When Ga substituting for In in Y6FeIn2 (P-62m) (1 in 6) is calculated with DFT-HSE06 (remark: doubtful: it includes the strain energy of another functional's geometry), the substitutional energy is 0.0 eV. When the (100) surface of MgLaRhGe2 (I-4m2) (12.5 Å film) is calculated with HSEsol, the work function is 3.6 eV. When Ni at a substitutional site in ε-Fe (1 of 36 replaced) is calculated with PBEsol+DMFT, the largest long-lived d-shell local moment in the paramagnetic state is 1.697 μB and the largest instantaneous d-shell moment m_inst is 2.373 μB. We ran r2SCAN+SOC on the intermetallic Ta₇Nb(100) surface (I4/mmm) (9.3 Å thin film) (remark: doubtful: it includes the strain energy of another functional's geometry) and found that its surface energy γ is 2.5 J/m^2.